Crystal, Case, Theory, Remark, Result
bare rutile TiO2(110), "ordered monolayer of the phosphonic acid C11H25O4P (R-PO(OH)2 → RPO3H* + H*, R = 11-hydroxyundecyl, H* on a surface anion)", optB88-vdW on rev-vdW-DF2 geometries, "not checked against measurements; sensitive to the slab's thickness; a small difference, which magnifies errors; at one density or more, protons moved, so the layer isn't quite the equation's product", differential reaction energy per molecule from 2.61 to 3.49 molecules/nm² (negative = favorable) -3.6 eV
bare monoclinic HfO2(-111), "surface O atom (bonded to 3 Hf, and to Mg of the adsorbate; 0.6 Å below the adsorbate-free surface's top heavy atom; one of 2 alike) beside intact adsorbed MgCp2, coverage 0.76 per nm²", r2SCAN+rVV10, "partly dissociated, with a bond stretched by over 18%", d_min(O–Hf) 2.14 Å; longest O-Hf bond distance 2.34 Å; d(O–Mg_ads) 2.13 Å